ωB97X-D3(BJ) predicts that the reactant complex of the gas-phase insertion MoCp2Cl2 + SiCl2 → Mo(SiCl3)Cp2Cl (singlet) has an entropy with respect to the infinitely separated reactants (298 K, 1 bar) of -188.5 J/(mol K) and a net charge of the first reactant fragment from Hirshfeld population analysis of 0.30 e.
r2SCAN predicts that Mo segregated to the coincidence interface between W(001) and TiN(001) (area per solute 0.80 nm², supercell with 8:9 surface cells, rotation angle 45°, in-plane strains in TiN of -0.2% and -0.2%) (remark: this method missed its lab check; an idealized interface, with no sites tried inside the TiN) has a ΔW_sep per solute atom (Rice-Wang), solute on the TiN fracture surface, negative for embrittlement of 4.49 eV and a segregation-induced change in W_sep per unit area (solute staying on the TiN fracture surface) of 0.90 J/m2.
r2SCAN ΔSCF gives an In atom (with a share of the trapped electrons; neighbours O at 2.21, 2.22, 2.23, 2.27 and 2.46 Å; nearest metal Ga at 3.02 Å; 5.73 Å from the defect) at an O vacancy holding one H (charge -1; as H on metal; the missing O was bonded to 2 In and 2 Zn; nearest metals Zn at 1.8 Å, Zn at 1.9 Å, In at 2.4 Å, In at 3.1 Å and Zn at 3.5 Å) in amorphous InGaZnO_x (In/Ga/Zn molar ratio 2/1/3) (remark: not checked against measurements; a learned potential made the glass; the structure isn't a minimum in HSE06; it may ionize in a larger cell; metals trap two of the electrons, and in HSE06 such forms are almost never as stable as charge +1; without the cell's charged background, about 0.2 eV higher per unit of positive charge) a ΔEB(In 3d) with respect to the pristine-film In average of -0.46 eV.
harmonic transition-state theory on optB88-vdW//rev-vdW-DF2 predicts that the Cl-elimination step SiClN(C(CH₃)(NCH₃))(CH₃)(ad) → SiN(C(CH₃)(NCH₃))(CH₃)(ad) + Cl(ad) on the Co/Si termination of CoSi₂(110) (remark: the same calculation in rev-vdW-DF2 missed its lab check on barriers; the saddle is mainly another motion than the bond's breaking) has a decadic logarithm of the forward rate coefficient in s⁻¹ at 200 °C of 2.8, a decadic logarithm of the forward rate coefficient in s⁻¹ at 300 °C of 4.5, a decadic logarithm of the forward rate coefficient in s⁻¹ at 400 °C of 5.7 and a log10 of the reverse rate constant in s⁻¹ at 300 °C, per site at unit coverages of 2.6.
RPBE//rev-vdW-DF2 gives CuI adsorbed on Al/Cu-terminated η2-CuAl(001) (axes b < c < a) (remark: the same calculation in rev-vdW-DF2 missed its lab check) an adsorption energy E_ads (negative = bound) of -2.58 eV and a formation energy relative to Cu(s), HI(g) and H₂(g) of -1.40 eV.
HSE06 gives an As(Te) center in BiSbTe₃ [P2/m] (ordered alloy, 2n site, 1 Sb + 2 Bi nearest neighbours at a mean 3.04 Å) (remark: this method missed its lab check) a max. stable charge state q of 0.00 e and a lowest stable charge state q of -1 e.
transition-state theory on RPBE-D3(0) on r2SCAN+rVV10 geometries predicts that one O atom on free-standing monolayer 1H-WSe₂ with two Se vacancies, one in each face and as close as they can be (remark: not checked against measurements; bonds of the sheet break open; only between two bound sites, not for getting free; assumes that the spin changes freely; leaving the opening costs more; rough, by a factor of ten or more; no tunnelling) has a log₁₀(k/s⁻¹) for through-sheet barrier crossing from the landing site at 25 °C of -16.7 and a log₁₀(k/s⁻¹) for through-sheet barrier crossing from the landing site at 400 °C of -0.1.
rev-vdW-DF2 predicts that the band of the Ru-C stretch of CH bonded to two C and Ru (the lower in wavenumber of 2 such; one mode per cell) at the reacting site before the step O-H* + O-Ru(EtCp)* → (O)2Ru* + EtCpH (earlier: Ru(EtCp)(dmpd) binds at O-H and loses dmpd as Hdmpd; dmpd = 2,4-dimethylpentadienyl) on SiO₂ (amorphous, surface OH: 4.1 nm⁻²) (1.5 nm² per periodic cell) (remark: such values missed their lab check in r2SCAN+rVV10; one small patch, and a learned potential made the glass) has a harm. freq. of 426 cm-1.
HSE06 ΔSCF on r2SCAN+rVV10 geometries predicts that a C atom (in C3H9Sn; bonded to 3 H and Sn; one of 3 alike) of the adsorbed product of the step O-H* + SnMe4 → O-SnMe3* + CH4 on hydroxylated wz-ZnO(0001) (5.6 μ-OH nm⁻²) (adsorbed at an areal density of 0.92/nm²) (remark: not checked against measurements; the slab has an unscreened polarization field; the product may have lower forms) has a core-level C 1s binding-energy shift (relative to C bonded to 3 H and Sn in gaseous SnMe4) of -1.19 eV.
HSE06 on r2SCAN geometries predicts that ZnO:Ge (P6₃mc) with [Ge] = 8.8×10²⁰ cm⁻³ (2.08% of Zn sites) (neutral dopants in a periodic supercell, lattice constants fixed at the undoped r2SCAN values, 3m site symmetry, without SOC) (remark: not checked against measurements) has a dopant-induced VB edge shift (host-core reference) of -0.034 eV, a fraction of spectral weight preserved at the valence band edge of 90 %, a Ge contribution to the valence band maximum of 0.0 %, a conduction-band shift ΔEc relative to the undoped crystal, aligned at the host cores of -0.310 eV, a remaining spectral weight at the bottom of the conduction band of 96 % and a projection of the CBM state onto Ge of 2.9 %.
rev-vdW-DF2 predicts that the band of the up-and-down vibration of H bonded to three Co (mixed with the in-plane vibration of H bonded to three Co; 16 modes per cell) on Co(0001), with a full layer of H in fcc hollows (0.8 nm² per periodic cell) (remark: not checked against measurements) has an IIR per cell (E ⊥ surface) of 0.1 km/mol.
HISS + one-dimensional multiphonon theory with HSE06 coupling predicts that an As(O) center in monoclinic zirconium dioxide (at the O site with 3 Zr neighbors (average distance 2.09 Å), spin moment 0 μB in the +1 charge state and 1 μB in the 0 charge state, with the +1 charge state in a metastable structure) (remark: it has rearranged away from the named sites; a lower electronic state was found; one charge is never the lowest (negative U); the carrier changes its orbital on the way; from an extrapolated curve; near or past the s-wave limit, so it only shows fast capture; such values missed their lab check badly, and real capture can be far faster) has a direct nonradiative multiphonon electron capture cross section at T = 300 K, initial charge state +1 of 1.5e-13 cm².